DFT results

* Li3TaO4 (space group Pmn2_1, #31): DFT (r2SCAN) C44 39.2 GPa, C55 45.7 GPa, C66 33.6 GPa
* SrLaMgTaO6 (space group Pc, #7): DFT (r2SCAN) C44 99.2 GPa, C55 94.1 GPa, C66 71.6 GPa, C15 2.5 GPa, C25 0.2 GPa, C35 -0.7 GPa
* Na4Al3Si3O12I (space group P-43n, #218): DFT (r2SCAN) C11 93.1 GPa, C12 44.6 GPa, C44 35.8 GPa
* LaSi3N5 (space group P212121): DFT (r2SCAN) C44 103 GPa, C55 99.0 GPa, C66 127 GPa